First-principles data

trigonal HgCd₅Se₄Te₂ [P3m1], uniaxial [112̄0] strain of +3% by HSE06 → computed band gap 0.48 eV
orthorhombic KPSSe₂ [Immm] by PBEsol → volume 27.6 Å³/atom
3R-copper aluminum oxide, (101̄0)-plane biaxial strain: +1% by r2SCAN → computed smallest direct gap 2.851 eV
rhombohedral SnAl₂ZnO₆ [R3] by GW (G0W0 from HSE06) → computed smallest direct gap 5.552 eV